First-principles data

Q: What does PBEsol + Boltzmann transport give for ZrNiAl-type HfRuP (remark: the same calculation in r2SCAN missed its lab check; the phonons aren't converged; the lattice has imaginary phonons at 295 K in one or more functionals; the mean free path is too short for Boltzmann transport to be reliable)?
A: The electron mean free path λ along a at 295 K, from the ρλ product and the phonon-limited resistivity is 0.796 nm, the electron mean free path in the c direction at 295 K, as the ρλ product over the electron-phonon resistivity is 0.957 nm, the current-weighted electron MFP along a at 295 K is 0.991 nm and the current-weighted electron mean free path along the c axis at 295 K is 1.21 nm.

Q: What does PBEsol + Boltzmann transport give for AlB2-type TaB2 (P6/mmm) (remark: the same calculation in r2SCAN missed its lab check)?
A: The electron mean free path λ along a at 295 K, from the ρλ product and the phonon-limited resistivity is 6.24 nm, the electron mean free path in the c direction at 295 K, as the ρλ product over the electron-phonon resistivity is 6.14 nm, the current-weighted electron MFP along a at 295 K is 6.88 nm and the current-weighted electron mean free path along the c axis at 295 K is 6.80 nm.

Task: estimate the r2SCAN with spin–orbit coupling + Boltzmann transport result for WAlB MAB phase (remark: the same calculation in r2SCAN missed its lab check).
Answer: electron mean free path λ along a at 295 K, from the ρλ product and the phonon-limited resistivity 11.3 nm, electron mean free path λ along b at 295 K, from the ρλ product and the phonon-limited resistivity 8.88 nm, electron mean free path in the c direction at 295 K, as the ρλ product over the electron-phonon resistivity 11.0 nm, current-weighted electron MFP along a at 295 K 13.3 nm, current-weighted average electronic mean free path in the b direction at 295 K 9.83 nm and current-weighted electron mean free path along the c axis at 295 K 13.3 nm

Task: estimate the r2SCAN with spin–orbit coupling + Boltzmann transport result for ZrIr (Cmcm) (remark: the same calculation in r2SCAN missed its lab check).
Answer: electron mean free path λ along a at 295 K, from the ρλ product and the phonon-limited resistivity 11.6 nm, electron mean free path λ along b at 295 K, from the ρλ product and the phonon-limited resistivity 9.74 nm, electron mean free path in the c direction at 295 K, as the ρλ product over the electron-phonon resistivity 11.9 nm, current-weighted electron MFP along a at 295 K 12.2 nm, current-weighted average electronic mean free path in the b direction at 295 K 10.9 nm and current-weighted electron mean free path along the c axis at 295 K 13.0 nm

Task: estimate the r2SCAN + Boltzmann transport result for NbRh3 (P6_3/mmc) (remark: this method missed its lab check).
Answer: electron mean free path λ along a at 295 K, from the ρλ product and the phonon-limited resistivity 8.96 nm, electron mean free path in the c direction at 295 K, as the ρλ product over the electron-phonon resistivity 7.97 nm, current-weighted electron MFP along a at 295 K 11.1 nm and current-weighted electron mean free path along the c axis at 295 K 9.93 nm

Q: What does r2SCAN with spin–orbit coupling + Boltzmann transport give for MnP-type PdSi (Pnma) (remark: the same calculation in r2SCAN missed its lab check)?
A: The electron mean free path λ along a at 295 K, from the ρλ product and the phonon-limited resistivity is 8.85 nm, the electron mean free path λ along b at 295 K, from the ρλ product and the phonon-limited resistivity is 8.82 nm, the electron mean free path in the c direction at 295 K, as the ρλ product over the electron-phonon resistivity is 10.0 nm, the current-weighted electron MFP along a at 295 K is 9.29 nm, the current-weighted average electronic mean free path in the b direction at 295 K is 9.29 nm and the current-weighted electron mean free path along the c axis at 295 K is 10.3 nm.

Task: estimate the RPBE + Boltzmann transport result for cubic NbC (remark: the same calculation in r2SCAN missed its lab check; the mean free path is too short for Boltzmann transport to be reliable).
Answer: electron mean free path at 295 K, ρλ/ρ_ph 3.22 nm and electronic mean free path at 295 K, weighted by contribution to the current 3.36 nm

Task: estimate the PBEsol + Boltzmann transport result for half-Heusler MgAuSn (remark: the same calculation in r2SCAN missed its lab check).
Answer: electron mean free path at 295 K, ρλ/ρ_ph 16.7 nm and electronic mean free path at 295 K, weighted by contribution to the current 17.4 nm

Q: What does RPBE + Boltzmann transport give for δ-Ni5Ga3 (with the a axis shorter than b) (remark: the same calculation in r2SCAN missed its lab check)?
A: The electron mean free path λ along a at 295 K, from the ρλ product and the phonon-limited resistivity is 8.29 nm, the electron mean free path λ along b at 295 K, from the ρλ product and the phonon-limited resistivity is 8.37 nm, the electron mean free path in the c direction at 295 K, as the ρλ product over the electron-phonon resistivity is 8.23 nm, the current-weighted electron MFP along a at 295 K is 9.46 nm, the current-weighted average electronic mean free path in the b direction at 295 K is 9.49 nm and the current-weighted electron mean free path along the c axis at 295 K is 9.06 nm.

Task: estimate the PBEsol + Boltzmann transport result for L12 VRh3 (remark: the same calculation in r2SCAN missed its lab check).
Answer: electron mean free path at 295 K, ρλ/ρ_ph 8.88 nm and electronic mean free path at 295 K, weighted by contribution to the current 10.3 nm

Task: estimate the RPBE + Boltzmann transport result for L12 TiRh3 (remark: the same calculation in r2SCAN missed its lab check).
Answer: electron mean free path at 295 K, ρλ/ρ_ph 5.17 nm and electronic mean free path at 295 K, weighted by contribution to the current 6.32 nm

Q: What does r2SCAN with spin–orbit coupling + Boltzmann transport give for rocksalt ZrN (Fm-3m) (remark: the same calculation in r2SCAN missed its lab check; the phonons aren't converged)?
A: The electron mean free path at 295 K, ρλ/ρ_ph is 4.69 nm and the electronic mean free path at 295 K, weighted by contribution to the current is 4.85 nm.

Task: estimate the RPBE + Boltzmann transport result for B2 IrAl (Pm-3m) (remark: the same calculation in r2SCAN missed its lab check).
Answer: electron mean free path at 295 K, ρλ/ρ_ph 62.9 nm and electronic mean free path at 295 K, weighted by contribution to the current 104 nm

Task: estimate the RPBE + Boltzmann transport result for SrAu5 (P6/mmm) (remark: the same calculation in r2SCAN missed its lab check).
Answer: electron mean free path λ along a at 295 K, from the ρλ product and the phonon-limited resistivity 7.11 nm, electron mean free path in the c direction at 295 K, as the ρλ product over the electron-phonon resistivity 9.61 nm, current-weighted electron MFP along a at 295 K 7.93 nm and current-weighted electron mean free path along the c axis at 295 K 9.81 nm

Q: What does RPBE + Boltzmann transport give for D019 MoRh3 (P63/mmc) (remark: the same calculation in r2SCAN missed its lab check)?
A: The electron mean free path λ along a at 295 K, from the ρλ product and the phonon-limited resistivity is 4.70 nm, the electron mean free path in the c direction at 295 K, as the ρλ product over the electron-phonon resistivity is 3.80 nm, the current-weighted electron MFP along a at 295 K is 6.28 nm and the current-weighted electron mean free path along the c axis at 295 K is 5.25 nm.

Q: What does RPBE + Boltzmann transport give for Ti2PbC MAX phase (remark: the same calculation in r2SCAN missed its lab check)?
A: The electron mean free path λ along a at 295 K, from the ρλ product and the phonon-limited resistivity is 6.22 nm, the electron mean free path in the c direction at 295 K, as the ρλ product over the electron-phonon resistivity is 5.90 nm, the current-weighted electron MFP along a at 295 K is 6.84 nm and the current-weighted electron mean free path along the c axis at 295 K is 6.45 nm.